Computed values

- wurtzite aluminium nitride [P6$_3$mc], $\mathrm{B_{Al}}$-$\mathrm{C_{N}}$, q = 0, S = 1/2, approximately C1 symmetry: HSE06 net spin on all the Al atoms 0.15 electrons, net spin on all the B atoms -0.01 electrons, net spin on all the C atoms 0.62 electrons, net spin on all the N atoms 0.24 electrons
- alpha-aluminium oxide, $\mathrm{Ge_{Al}}$-$\mathrm{Ge_{Al}}$, q = +1, S = 1/2, approximately C3 symmetry: DD-PBE0 on HSE06 geometries (remark: this charge is never the stable one) net spin on all the Al atoms 0.01 electrons, net spin on all the Ge atoms 0.41 electrons, net spin on all the O atoms 0.58 electrons